Computed values

r2SCAN+U+rVV10 run on C2H9FeNO7P2 (space group P-1, No. 2) finished: shortest H–O bond length = 0.98 angstrom, shortest N–H bond length = 1.03 angstrom, shortest H–C bond length = 1.09 angstrom, shortest C–O bond length = 1.45 angstrom, shortest P–O bond length = 1.51 angstrom, shortest Fe–O bond length = 2.02 angstrom
r2SCAN+rVV10 run on CuAgRb2Br4Cl2 (space group I4/mmm, No. 139) finished: shortest Ag–Cl bond length = 2.44 angstrom, shortest Cu–Br bond length = 2.44 angstrom, shortest Rb–Br bond length = 3.63 angstrom
r²SCAN run on GaFe3As (space group P-6m2, No. 187) finished: shortest Fe–Ga bond length = 2.34 angstrom, nearest-neighbour Fe–Fe distance = 2.44 angstrom, shortest Fe–As bond length = 2.45 angstrom
r²SCAN run on AuNi2Ti2 (space group P4/mbm, No. 127) finished: nearest-neighbour Ni–Ni distance = 2.43 angstrom, shortest Ti–Ni bond length = 2.47 angstrom, shortest Ni–Au bond length = 2.67 angstrom